Computed values

At the hybrid DFT (HSE06) level, the (110) surface of FeNi5 (space group P4/mmm) (6.9 Å film) shows a magnetization M of 1.25 μB/atom.